DFT results

BaSr4O5 in C2/m, holes
functional: HSE06 + SOC
Seebeck coefficient at 300 K (doping 1e+18 per cm³): 698 μV/K
Seebeck coefficient at 300 K (doping 1e+19 per cm³): 501 μV/K
Seebeck coefficient at 300 K (doping 1e+20 per cm³): 309 μV/K
Seebeck coefficient at 300 K (doping 1e+21 per cm³): 152 μV/K

AgYSe2 in P-42_1m, no. 113, electron carriers
functional: r2SCAN + SOC
Seebeck coefficient at 300 K (doping 1e+18 per cm³): -377 μV/K
Seebeck coefficient at 300 K (doping 1e+19 per cm³): -190 μV/K
Seebeck coefficient at 300 K (doping 1e+20 per cm³): -64 μV/K
Seebeck coefficient at 300 K (doping 1e+21 per cm³): -51 μV/K